Calculated properties

Compound  Case  Method  min. nonbonded d(C···H), C in adsorbate, H in surface [Å]
benzaldehyde adsorbed on diamond(100)-(2×1), with one H on each dimer atom  molecular adsorbate, areal density 0.99 nm⁻²  r2SCAN+rVV10  2.50